In2MgGeO6 [R3], point defect Mg_In[0] (site 1 of 2), 40-atom cell by r2SCAN → total spin moment m_s of the cell 1 μ_B, largest on-site spin moment 0.109 μ_B
Al2Si2O7 [C2/m] by LDA → harmonic average of the effective mass of holes over crystal directions 2.041 m0
bcc Fe [Im-3m], (110) surface, 5.9 Å film by LDA → electronic DOS in a window of about ±0.2 eV centered on the Fermi energy 1.572 states/eV per atom, spin polarisation near the Fermi level 21.56 %, largest on-site spin moment 2.164 μ_B, magnetocrystalline anisotropy per atom (positive favours an easy axis over an easy plane) 0.208 meV per atom, MCA energy per film area (positive: easy axis, negative: easy plane) 1.866 mJ/m², orbital moment of the most magnetic element 0.046 μ_B
PtSnS2Se2 [C2/m], 2D slab, 1 layer by r2SCAN+D3(BJ) → calculated minimum vertical band gap 1.668 eV
Fe3Co4Ni5 [P-4m2], neutral Co-on-Ni antisite (site 3 of 3), 48-atom cell by PBEsol → electronic DOS in a window of about ±0.4 eV centered on the Fermi energy 0.934 states/eV per atom, spin polarisation near the Fermi level -38.56 %, total spin moment m_s of the cell 70.17 μ_B, largest on-site spin moment 2.714 μ_B
CoNi3 [P-6m2], (11-20) surface, 7.4 Å film by HSE06 → calculated E_gap 0.00 eV
SnSi5C4Ge2 [Pmm2] by rSCAN → electronic DOS in a window of about ±0.4 eV centered on the Fermi energy 0.105 states/eV per atom
Ga2B3P5 [Cm] by PET-OMat-S (machine-learned potential) → V/N 14.9 Å³ per atom